Computed values

* C2ClNO (P-1), at 6 GPa: rVV10 (remark: without LO-TO splitting) highest zone-center phonon 2237 cm⁻¹